## monoclinic Ba1 Ga1 Sb3 Sn1 (010) (#11), 9.0-Å-thick slab
r²SCAN results
remark: doubtful: it includes the strain energy of another functional's geometry
surface energy: 0.37 J/m²

## ZrTaC2 (Pmmn), (010) surface, 4.6 Å film
MACE-MPA-0 (machine-learned potential) results
surface energy: 2.02 J/m²

## tetragonal Ba4 Ca5 Sr4 (101) (#87), 16.5-Å-thick slab
SOGGA results
remark: doubtful: it includes the strain energy of another functional's geometry
surface energy: 0.49 J/m²

## tetragonal Ge3 Mo1 Si3 W2 (110) (#107), 9.2-Å-thick slab
HSE12s results
remark: doubtful: it includes the strain energy of another functional's geometry
surface energy: 2.27 J/m²